When [Co(HPO₄)(H₂O)₅] (solvent: water) (octahedral, quartet, ligand bound by 1 phosphoryl O, protonated at phosphoryl O; ligand, in any protonation state: phosphate) is calculated with B3LYP-D4/C-PCM with 12 explicit outer waters, the mean length of the Co–O bonds to the ligand's phosphoryl donors is 2.097 Å, the Co–water bond distance (avg.) is 2.151 Å, the total number of HBs donated to the outer solvating waters is 8 and the no. of H-bonds accepted from outer H₂O is 8.